Computed values

We ran DFT-r2SCAN on an O atom (bonded to 2 In, 1 Ga and 1 Zn; 3.42 Å from the defect) at interstitial H (charge +1; as a hydroxyl; nearest metals In at 2.6 Å, In at 2.7 Å, Ga at 3.0 Å, Ga at 3.1 Å and Zn at 3.1 Å) in low-density non-crystalline InGaZnO4 (mass density 5.24 g/cm³) (remark: not checked against measurements; a learned potential made the glass; without the cell's charged background, about 0.2 eV higher per unit of positive charge; with the core hole its sign may differ) and found that its initial-state ΔBE(O 1s) vs. the O mean in the defect-free film is 0.14 eV and its initial-state O 1s core-level binding energy shift relative to the same atom in the defect-free structure is 0.05 eV.